First-principles data

Task: estimate the r2SCAN on r2SCAN+rVV10 geometries result for a surface Ir atom (bonded to 9 Ir, and to C of the adsorbate; 0.1 Å above the adsorbate-free surface's top heavy atom; one of 2 alike) beside the adsorbed product of the step Ru(EtCp)2 → C14H17Ru* + H* (Ru(EtCp)2 dissociates at a C-H bond of an ethyl's CH3) on adsorbate-free Ir(111) (coverage 0.98 per nm²) (remark: the product may have lower forms).
Answer: atoms-in-molecules (AIM) charge on Ir in the ground state 0.07 e, Q_Bader of Ir (final state, incl. core-hole charge) -0.11 e and spread of the Ir 4f7/2 initial-state shifts across like atoms (highest minus lowest) 0.13 eV